First-principles data

Within r2SCAN+rVV10, a free-standing (101) film of 8 cation layers cut from polar orthorhombic (Pca21) Hf0.5Zr0.5O2 (polar axis c, Hf and Zr in alternate planes, with 2 × (O replaced by 2 F) on each face per 37 Å² cell) (remark: not checked against measurements; it may have no barrier to the lower form; only metastable) is found to have a percent change in the distance between cation planes 7 and 8 with respect to the bulk (counting from the positively polarized surface) of -4.2 %. a free-standing (112) film of 8 cation layers cut from tetragonal (P42/nmc) ZrO2 (indexed on a 3.6 × 3.6 × 5.2 Å cell, with 1 NH3 taken up on each face per 37 Å² cell) was studied in r2SCAN+rVV10 (remark: not checked against measurements; it may have no barrier to the lower form; sensitive to the arrangement of H; only metastable), where its percent change in the distance between cation planes 7 and 8 with respect to the bulk (counting from the side with the higher vacuum level) equals -8.1 %. Within r2SCAN+rVV10, a freestanding (011)-oriented monoclinic HfO₂ (P21/c) thin film with a thickness of 16 cation layers (nothing adsorbed on either face) (remark: this method missed its lab check) is found to have an interlayer relaxation between cation layers 7 and 8 relative to the bulk (numbered from the surface, averaged over both faces) of -0.1 % and an interlayer relaxation between cation layers 8 and 9 relative to the bulk (numbered from the surface, averaged over both faces) of 0.0 %.